First-principles data

Formula  Symmetry  Case  Theory  Remark  Result
Sc₄PdNi₂Cu  R3̄m, rhombohedral  neutral Cu antisite on the Sc site (Cu_Sc) (next to 3 Cu, 4 Ni and 1 Pd), periodic cell with 32 atoms  HSE  -  DOS within ~0.4 eV of EF 0.492 states/eV per atom
Zr3Ti2NbN6  P3m1  V substituting for Nb, 1 in 4  r²SCAN  -  DOS within ~0.4 eV of EF 0.371 states/eV per atom; spin polarisation near the Fermi level 0.76 %; total spin moment per cell 1.175 Bohr magnetons; largest on-site spin moment 1.688 Bohr magnetons
WNi₂  P6/mmm, hexagonal  neutral C in an interstitial position (Cᵢ), periodic cell with 36 atoms  GGA-PBEsol  doubtful  DOS within ~0.4 eV of EF 0.696 states/eV per atom
1T-NbTe₂  -  Bi on the Te site (Bi_Te), dopant: Bi, 12.5%  HSE06+D3(BJ)  -  DOS within ~0.4 eV of EF 0.539 states/eV per atom